{"compound": "bare (0001)-oriented ruthenium surface", "system": "ordered monolayer of the alcohol C18H38O (R-OH → RO* + ½ H2, R = octadecyl), 5.29 molecules per nm², 1 per cell", "method": "r²SCAN+rVV10 on rev-vdW-DF2 geometries", "remark": "not checked against measurements", "grafting energy per molecule from the vapour onto the ungrafted surface (favourable when negative) [eV]": -2.17, "work function of the unfunctionalized surface [eV]": 5.16}
{"compound": "bare Cu2O(111)", "system": "ordered monolayer of the carboxylic acid C13H26O2 (R-COOH → RCOO* + H*, R = dodecyl, H* on a surface anion), 4.84 molecules per nm², 3 per cell", "method": "rev-vdW-DF2", "remark": "not checked against measurements; a non-stoichiometric surface may be more stable; not every molecule is bonded to the surface; protons moved, so the layer isn't quite the equation's product; includes a rearrangement of the surface", "grafting energy per molecule from the vapour onto the ungrafted surface (favourable when negative) [eV]": -2.22, "ΔE_rxn per unit area (vs uncoated surface + gas, negative if exothermic) [eV/nm²]": -10.7}
{"compound": "β-Si3N4(0001) with surface densities of 6.0 nm⁻² for OH and 6.0 nm⁻² for NH", "system": "ordered monolayer of the aminosilane C8H21NSi (O-H* + R-SiMe2(NMe2) → O-SiMe2R* + HNMe2, R = butyl), 2 molecules per nm², 1 per cell", "method": "rev-vdW-DF2", "remark": "not checked against measurements", "grafting energy per molecule from the vapour onto the ungrafted surface (favourable when negative) [eV]": -1.10, "ΔE_rxn per unit area (vs uncoated surface + gas, negative if exothermic) [eV/nm²]": -2.2}
{"compound": "bare (111)-oriented copper surface", "system": "ordered monolayer of the phosphonic acid C6H7O3P (R-PO(OH)2 → RPO3* + H2, R = phenyl), 4.55 molecules per nm², 2 per cell", "method": "rev-vdW-DF2", "remark": "not checked against measurements", "grafting energy per molecule from the vapour onto the ungrafted surface (favourable when negative) [eV]": -1.06, "ΔE_rxn per unit area (vs uncoated surface + gas, negative if exothermic) [eV/nm²]": -4.8, "work function of the unfunctionalized surface [eV]": 5.07}
{"compound": "bare (110)-oriented molybdenum surface", "system": "ordered monolayer of the carboxylic acid C7H6O2 (R-COOH → RCOO* + ½ H2, R = phenyl), 4.77 molecules per nm², 2 per cell", "method": "optB88-vdW on rev-vdW-DF2 geometries", "remark": "not checked against measurements; a carboxylate has bent over, and binds through its carbon too", "grafting energy per molecule from the vapour onto the ungrafted surface (favourable when negative) [eV]": -2.72}
{"compound": "α-cristobalite SiO2(101) surface with 4.9 single silanol groups per nm²", "system": "ordered monolayer of the silanetriol C11H27NO3Si (O-H* + R-Si(OH)3 → O-Si(OH)2R* + H2O, R = 11-aminoundecyl), 2.45 molecules per nm², 1 per cell", "method": "optB88-vdW on rev-vdW-DF2 geometries", "remark": "not checked against measurements; the silanes aren't cross-linked", "grafting energy per molecule from the vapour onto the ungrafted surface (favourable when negative) [eV]": -2.13}
{"compound": "bare monoclinic HfO2(001)", "system": "ordered monolayer of the phosphonic acid C8H19O3P (R-PO(OH)2 → RPO3H* + H*, R = octyl, H* on a surface anion), 3.79 molecules per nm², 1 per cell", "method": "r²SCAN+rVV10 on rev-vdW-DF2 geometries", "remark": "not checked against measurements", "grafting energy per molecule from the vapour onto the ungrafted surface (favourable when negative) [eV]": -4.40}
{"compound": "(111)-oriented silicon passivated with one hydrogen atom on each topmost atom", "system": "ordered monolayer of the alkene C14H28 (Si-H* + R-CH=CH2 → Si-CH2CH2R*, R = dodecyl), 3.91 molecules per nm², 2 per cell", "method": "optB88-vdW on rev-vdW-DF2 geometries", "remark": "not checked against measurements", "grafting energy per molecule from the vapour onto the ungrafted surface (favourable when negative) [eV]": -2.77}